First-principles data

Zr4NbPd3, film with its surfaces parallel to the (110) planes, about 7 Å thick, with Ag for the outermost Pd | HSE06 | calculated bandgap: 0.0 eV
InBiO2(10-10) surface (P63/mmc), 14.5 Å film | r2SCAN+D3(BJ) (remark: doubtful: it includes the strain energy of another functional's geometry) | surface energy: 0.9 J/m^2